When strontium at the aluminum position in w-aluminum nitride (q = -1, defect density 1×10²⁰ cm⁻³, without phonon-carrier scattering, orientational average) is calculated with PBEsol (partly with r²SCAN force constants) + T-matrix and Boltzmann transport (remark: the same calculation in r2SCAN missed its lab check on dopants that give free carriers; the defect's scattering is probably a little low), the phononic thermal conductivity kph at 200 K is 139 W/(m K), the phononic thermal conductivity kph at 400 K is 87.1 W/(m K) and the phononic thermal conductivity kph at 600 K is 64.6 W/(m K). We ran r²SCAN + T-matrix and Boltzmann transport on Nb on Al's site in alpha-Al2O3 (space group R-3c) (charge +2, no free-carrier scattering, 1e20 defects/cm³, averaged over directions) (remark: this method missed its lab check on dopants that give free carriers; the defect's scattering is probably a little low; may not be converged in the phonon mesh) and found that its phononic thermal conductivity kph at 200 K is 45.4 W/(m K), its phononic thermal conductivity kph at 400 K is 21.1 W/(m K) and its phononic thermal conductivity kph at 600 K is 14.5 W/(m K). When interstitial Li in zinc-blende GaAs (space group F-43m) (charge +1, no free-carrier scattering, 1e20 defects/cm³) is calculated with PBEsol (partly with r²SCAN force constants) + T-matrix and Boltzmann transport (remark: the same calculation in r2SCAN missed its lab check on dopants that give free carriers; the defect's scattering is probably a little low), the phononic thermal conductivity kph at 200 K is 47.6 W/(m K), the phononic thermal conductivity kph at 400 K is 22.7 W/(m K) and the phononic thermal conductivity kph at 600 K is 14.5 W/(m K). When calcium at the silicon position in 3C-silicon carbide (space group F4̄3m) (q = +1, S = 3/2, without phonon–carrier scattering, n_def = 1×10²⁰ cm⁻³) is calculated with PBEsol (partly with r²SCAN force constants) + T-matrix and Boltzmann transport (remark: the same calculation in r2SCAN missed its lab check on dopants that give free carriers; the defect's scattering is probably a little low; leaves out scattering by the defect's spin or reorientation; may not be converged in the phonon mesh; from a small supercell, whose images affect the defect strongly), the phononic thermal conductivity kph at 200 K is 232 W/(m K), the phononic thermal conductivity kph at 400 K is 144 W/(m K) and the phononic thermal conductivity kph at 600 K is 106 W/(m K).